| compound | space group | method | G [GPa] | modulus of elasticity in tension [GPa] |
|---|---|---|---|---|
| BaHf2N3 | P-3m1, trigonal | DFT (r2SCAN) | 120 | 292 |
| L12 NbZn3 | - | DFT-PBEsol | 82 | 206 |
| Fe8Co16BeSn7 | Fm-3m | DFT (r2SCAN) | 88 | 228 |
| ZnBe2Se3 | Imm2, orthorhombic | r2SCAN+rVV10 | 46 | 114 |
| Ir2Cu3 | R-3m, rhombohedral | DFT (r2SCAN) | 109 | 282 |
| ScNi4Si | Cccm | DFT (r2SCAN) | 83 | 216 |
| KSrPO4 | Pnma, orthorhombic | DFT (r2SCAN) | 33 | 86 |
| YMgF5 | C2/c, monoclinic | DFT-PBEsol | 39 | 102 |